## AlN in the flat-layer P6_3/mmc-type hexagonal structure (planarity imposed), with Zn on 4.17% and Zr on 4.17% of cation sites, stress-free, one quasi-random Al44Zn2Zr2N48 cell
r2SCAN meta-GGA results
remark: not checked against measurements
a-axis lattice parameter: 3.318 angstrom
unit-cell dimension along the c axis: 4.201 angstrom

## wz-GaN with a cation-site Sc concentration of 25%, (0001) film at -3% biaxial strain, one quasi-random Ga36Sc12N48 cell, single domain
DFT (PBEsol) results
remark: the same calculation in r2SCAN+rVV10 missed its lab check
d33,f (clamped film, out-of-plane): 2.06 pm/V

## polar orthorhombic ZrO<sub>2</sub> (space group 29) with cation-site Mg at 3.12% and compensating O vacancies on 1.56% of the O sublattice, (111) film at -2% biaxial strain, one quasi-random Zr31MgO63 cell, uniform polarization reversal with the polar and spacer layers swapping roles
r2SCAN meta-GGA results
remark: the same calculation in r2SCAN+rVV10 missed its lab check; real films switch at far lower fields
forward intrinsic coercive field (maximum-slope estimate from the switching path): 6.9 MV/cm
intrinsic coercive field from the maximum slope of the switching path, backward: 3.7 MV/cm

## reaction of [VO(O<sub>2</sub>)<sub>2</sub>(H<sub>2</sub>O)]⁻ with H<sub>2</sub>O<sub>2</sub> in water to give [VO(H<sub>2</sub>O<sub>2</sub>)(O<sub>2</sub>)<sub>2</sub>]⁻ and H<sub>2</sub>O, ligand, in any protonation state: peroxide
DLPNO-CCSD(T)/CBS//B3LYP-D4 plus ωB97M-V/SMD solvation with no outer waters results
remark: not checked against measurements, and ωB97M-V/SMD's mean absolute error on binding constants is 8.1 log units
logarithm of the equilibrium constant (log_10 K) at 25 °C: -4.5

## wurtzite-structure GaN containing 8.33 at.% beryllium and 8.33 at.% tin relative to total cations, stress-free, one quasi-random Ga40Be4Sn4N48 cell, single domain
r²SCAN+rVV10 results
remark: not checked against measurements
elastic stiffness coefficient c11 (Voigt notation): 350 GPa
elastic stiffness coefficient c12 (Voigt notation): 130 GPa
elastic stiffness coefficient c13 (Voigt notation): 97 GPa
elastic stiffness coefficient c33 (Voigt notation): 380 GPa
elastic stiffness coefficient c44 (Voigt notation): 93 GPa

## elementary step BHCl* + * → BH* + Cl* on Co(0001)
RPBE//rev-vdW-DF2 results
remark: not checked against measurements
energy change of the surface reaction, each species adsorbed on its own: -0.07 eV

## bare Si(100), with buckled dimers (p(2×2)), F atom (bonded to Ta; F-Ta 1.88 Å; one of 3 alike) of intact adsorbed TaF5, coverage 0.85 per nm²
r²SCAN ΔSCF on r²SCAN+rVV10 geometries results
remark: its lab check passed, but had no case like this; partly dissociated, with a bond stretched by over 18%; less sure, as electrons probably drifted into a level that the hole pulls down
fluorine 1s ionisation energy referred to the adsorbate-free surface's vacuum level after calibration against a single measured line: 690.57 eV

## In-site P near the Al<sub>2</sub>O<sub>3</sub>/InP(001) interface with indium-terminated InP, 0.9 Å into the InP from interface 1, the upper cation-terminated (001) face of InP against Al2O3, at a site bonded to 3 O + 2 P
HSE06 hybrid DFT results
remark: one site in one model; this method missed its lab check
isotropic hyperfine constant a<sub>iso</sub> for P-31 on the atom carrying the most spin, charge state -1: 334.1 MHz

## single Cu adatom on Co-substituted Ta(110) (Co in 1/4 of the top layer)
DFT (PBEsol) results
remark: the same calculation in r2SCAN+rVV10 missed its lab check on metal adatoms; the added element's arrangement is assumed
E<sub>ad</sub>, free-atom reference (negative for exothermic adsorption): -3.985 eV

## gaseous Si(nPr)(OMe)3, name: trimethoxy(propyl)silane
ωB97M-V without VV10//ωB97X-D3(BJ) results
magnitude of the dipole moment: 1.01 D

## amorphous SiO2 with 4.1 OH per nm², reaction O-H* + O-Ru(C5H5)* → (O)2Ru* + CpH (later ligand exchange; following O-H* + RuCp2 → O-Ru(C5H5)* + CpH; the grafted Ru is bonded to one O and one OH of the surface), 1.45 nm² cell
transition-state theory on rev-vdW-DF2//r²SCAN+rVV10 results
remark: r2SCAN+rVV10 missed its lab check on barriers; a spin crossing wasn't calculated; may be largely strain; one patch of a glass that a learned potential made; the products lie above the transition state
log10[k(100 °C)/s⁻¹]: 1.2
log10[k(200 °C)/s⁻¹]: 3.7
log10[k(300 °C)/s⁻¹]: 5.3
log10[k(400 °C)/s⁻¹]: 6.4

## reaction Ni(CO)4* → Ni(CO)3* + CO* on Al/Ni-terminated NiAl(110) precovered with 3.2 CH3 per nm², 0.94 nm² cell
harmonic transition-state theory on optB88-vdW//rev-vdW-DF2 results
remark: the same calculation in rev-vdW-DF2 missed its lab check on clean surfaces' barriers; may be too fast, as any rise to the separated fragments isn't counted
log₁₀ of the reaction probability per gas-surface collision at 300 °C, without blocking by the layer: 0.0

## gaseous Mo(NMe2)2, name: bis(dimethylamido)molybdenum
binary-encounter-Bethe (BEB) theory on Hartree-Fock orbitals with an ωB97M-V threshold results
remark: not checked against measurements; Hartree-Fock's electronic state may differ from DFT's
total cross section for ionization by electron impact at 50 eV: 19.9 Å²
total cross section for ionization by electron impact at 70 eV: 21.0 Å²
total cross section for ionization by electron impact at 100 eV: 20.5 Å²
total cross section for ionization by electron impact at 200 eV: 16.3 Å²
total cross section for ionization by electron impact at 500 eV: 9.59 Å²
total cross section for ionization by electron impact at 1000 eV: 5.82 Å²

## monoclinic IrTe<sub>2</sub> (#12), r2SCAN structure, axes b < c < a
LAK + Boltzmann transport with a constant mean free path results
remark: the same calculation in r2SCAN missed its lab check; so anisotropic that a polycrystal's value can lie far from the mean
295 K Hall concentration (unsigned, from the mean Hall coefficient): 2.44 ×10²² cm⁻³
μ<sub>Hall</sub>/ℓ (T = 295 K, MFP ℓ in nm): 0.442 cm2/V·s

## SiGe (F-43m) with Ga replacing 0.926% of the Si atoms (2.2×10²⁰ cm⁻³), ordered alloy, periodic array of neutral dopants, at the undoped r2SCAN lattice, no spin-orbit coupling
LAK on r²SCAN geometries results
remark: not checked against measurements
relative band velocity at E<sub>F</sub> (doped/undoped, with the dopant-array band-folding correction): 0.98
retained spectral weight (unfolded band, Fermi surface): 92 %
Ga-derived fraction of the band at the Fermi level E<sub>F</sub>: 2.2 %
replaced-atom character of the undoped band at the Fermi surface: 0.4 %

## amorphous InGaZnO4 of low density (5.24 g/cm³), O atom (bonded to 3 In and 1 Zn at 2.03 to 2.29 Å), defect-free, quenched sample 6
HSE06 on r²SCAN geometries results
remark: such values missed their lab check; a learned potential made the glass
¹⁷O quadrupolar coupling constant C_Q: -2.89 MHz

## aqueous species Fe(C<sub>7</sub>H<sub>3</sub>NO<sub>4</sub>)(H<sub>2</sub>O)<sub>3</sub>⁺, distorted octahedral, sextet, ligand bound by 2 carboxyl O and 1 ring N; ligand, in any protonation state: dipicolinate
B3LYP-D4/C-PCM with no outer waters results
length of the O–H bond to the most positive H atom: 0.973 angstrom
zero-point energy: 446.8 kJ/mol
co-ordination number of the iron centre: 6

## isolated Nb⁰–Ta⁰ atom pair, lowest electronic state found, positive if the Ta end is positive
scalar-relativistic r²SCAN results
dipole moment function μ(R) at R = 0.35 Å: -1.26 D
dipole moment function μ(R) at R = 0.4 Å: 0.13 D
dipole moment function μ(R) at R = 0.45 Å: -4.71 D
dipole moment function μ(R) at R = 0.5 Å: -1.10 D
dipole moment function μ(R) at R = 0.6 Å: 1.15 D
dipole moment function μ(R) at R = 0.7 Å: 0.88 D

## the reaction CH2CH* → CH2C* + H* on Si-terminated tetragonal MoSi2(112)
harmonic transition-state theory on RPBE//rev-vdW-DF2 results
remark: the surface itself rearranges
log10 of the forward rate constant in s⁻¹ at 200 °C: -0.6
log10 of the forward rate constant in s⁻¹ at 300 °C: 1.5
log10 of the forward rate constant in s⁻¹ at 400 °C: 3.1
log10(k<sub>rev</sub>/s⁻¹) at 300 °C, per site at unit coverages: 3.0

## a free-standing (001) film of 8 cation layers cut from polar orthorhombic (Pca21) HfO2, polar axis c, with 2 H2O taken up on each face per 26 Å² cell, faces named by its polarization as cut
LDA on r²SCAN+rVV10 geometries results
remark: not checked against measurements; the film left that phase as it relaxed, and what it became depends on the search
slab energy in excess of the bulk crystal and free H<sub>2</sub>O at 0 K, divided by the total area of both surfaces: -0.638 J m-2
E<sub>rel</sub> w.r.t. monoclinic P21/c bulk and H<sub>2</sub>O(g) at 0 K: -81.8 meV per cation

## TiN(111), with a full layer of O in the places of the next N, and H on one O in three, carrying the product of O-H* + RuO4 → O* and (RuO4·H)*, reaction RuO3(OH)* + H2 → RuHO3* + H2O, 0.93 nm² cell
optB88-vdW//r²SCAN+rVV10 results
remark: not checked against measurements; the reference surface relaxed to a lower form
E(adsorbed products) − E(separated reactants): -1.06 eV
reaction energy including product desorption, relative to the separated reactants: 0.18 eV
by-product desorption energy: 1.25 eV

## 4H-SiC, C–B defect pair (C<sub>i</sub>–B<sub>Si</sub>), 4H polytype, charge 0, spin 1/2, on the hexagonal site of Si, about Cs symmetry
PBEsol on HSE06 geometries results
total net spin on boron atoms: 0.00 electrons
total net spin on carbon atoms: 0.74 electrons
total net spin on silicon atoms: 0.26 electrons

## amorphous Si<sub>3</sub>N<sub>4</sub> surface with 4.3 NH<sub>2</sub> nm⁻² and 4.3 NH nm⁻², reaction Ru(dmbd)(CO)3 → RuC9H10O3(NH2)* (in which the surface's Si-N bond parts, with what it took from the surface in brackets; Ru(dmbd)(CO)3 = tricarbonyl(2,3-dimethylbutadiene)ruthenium) at a full inhibitor layer of acetic acid (bound by AcOH + NH2* → C2H3O2* + NH3; 4.3 per nm²), 1.16 nm² cell, gas at 10 Pa
transition-state theory on r²SCAN+rVV10 results
remark: not checked against measurements; its edge-sharing tetrahedra may be unusually reactive; one patch of a glass that a learned potential made; the slab has a lower form; with estimated vibrations
log10 of net reaction events per site per second at 150 °C, disregarding competing reactions: -15.6
log10 of net reaction events per site per second at 250 °C, disregarding competing reactions: -13.3
log10 of net reaction events per site per second at 350 °C, disregarding competing reactions: -12.0

## an extra Ta atom in amorphous MoN, relaxed from the largest voids, mean over sites
r2SCAN meta-GGA results
remark: a learned potential made the glass
Ta Bader charge in the transition state for the lowest-barrier migration hop: 1.98 e
QTAIM atomic volume of Ta at the saddle point of the hop with the smallest migration barrier: 11.5 Å^3
Ta magmom at the transition state of the easiest hop: 0.0 μ_B
nearest-neighbour distance of Ta at the saddle point of the lowest-barrier hop: 2.00 angstrom

## CF4 adsorbed on bare Ir(111), coverage 0.98 per nm², intact
vdW-DF2 results
remark: the same calculation in r2SCAN+rVV10 missed its lab check
adsorption energy, negative when adsorption is favourable: -0.18 eV

## tetragonal BaPd<sub>2</sub>Sb<sub>2</sub> (#129), r2SCAN structure
HSE06 + Boltzmann transport with a constant relaxation time results
remark: the same calculation in r2SCAN missed its lab check on Hall coefficients for a constant mean free path; so anisotropic that a polycrystal's value can lie far from the mean
ordinary Hall effect (OHE) coefficient in a weak a-axis magnetic field at 295 K (negative for electrons): -1.67 ×10⁻¹⁰ m³/C
low-field ordinary Hall coeff. (295 K, B ∥ c, n-type negative): -1.36 ×10⁻¹⁰ m³/C
direction-averaged ordinary low-field Hall coefficient R<sub>H</sub> at 295 K (negative for electrons): -1.57 ×10⁻¹⁰ m³/C

## tetragonal Hf<sub>0.5</sub>Zr<sub>0.5</sub>O<sub>2</sub> in P42/nmc with Gd at 3.12% and Sc at 3.12% of the cation sites and O vacancies at 1.56% of the O sites for charge neutrality, stress-free, one quasi-random Hf15Zr15GdScO63 cell
HSE06 hybrid DFT results
remark: not checked against measurements; the tetragonal cell is distorted, and is tetragonal only on average
smallest pseudocubic lattice constant: 5.087 angstrom
median of the three pseudocubic lattice parameters: 5.111 angstrom
length of the longest pseudocubic cell edge: 5.213 angstrom

## amorphous Al2O3 with 7.2 F per nm², surface Al atom (bonded to 4 O and F; 6.3 Å below the adsorbate-free surface's top heavy atom) beside reacted AlMe3 (split into C2H6Al (on F) and CH3 (on Al)), coverage 0.90 per nm²
HSE06 ΔSCF on r²SCAN+rVV10 geometries results
remark: its lab check passed, but had no case like this; one small patch, and a learned potential made the glass; the surface is metastable, as it has a lower form; its calibration, in a metal, may not carry over; other products may be lower
aluminum 2p3/2 ionisation energy referred to the adsorbate-free surface's vacuum level after calibration against a single measured line: 80.75 eV

## rhombohedral Sb2Te3 (R-3m), P on Te's site, on the 6c site with 3 Sb neighbours at a mean 3.00 Å, in the growth that favours it most, with chemical potentials relative to the elements of 0 eV for P and -0.22 eV for Te
r²SCAN+rVV10 with HSE06 band edges + a hydrogenic model with r²SCAN's band mass results
remark: an unsure finite-size correction; not checked against measurements
formation energy E<sub>f</sub> of the defect with charge 0 for a Fermi level at the top of the valence band: 0.62 eV

## clean Ge(001)-(2×1), reaction C2H4(g) → C2H4* (addition to dangling bonds; one C atom bonds to each site) at the two atoms of one dimer (bare Ge and bare Ge), 2.56 nm² cell
HSE06-D3(BJ)//r²SCAN+rVV10 results
remark: not checked against measurements
adsorption energy before reaction, E(adsorbed) − E(separated): -0.73 eV
reaction energy relative to the separated reactants: -1.43 eV

## clean tungsten (110) surface, methoxo(methyl)bis(methylcyclopentadienyl)hafnium adsorbed on a full inhibitor layer of pyridine (bound by pyridine → C5H4N* + ½ H2; 4.7 per nm²), less one molecule per cell,, 1.48 nm² cell, gas at 10 Pa
transition-state theory on rev-vdW-DF2//r²SCAN+rVV10 results
remark: not checked against measurements; the reference layer relaxed to a lower form; with estimated vibrations
log10 of the equilibrium site occupancy (fraction of sites) by the intact molecule at 250 °C, neglecting reactions: -7.4

## aqueous [Al(C3H7NO2)(OH)(H2O)4]²⁺, octahedral, singlet, ligand bound by 1 carboxyl O, protonated at amine N; ligand, in any protonation state: β-alaninate
B3LYP-D4/C-PCM with no outer waters results
max. harmonic vib. freq.: 3836 cm-1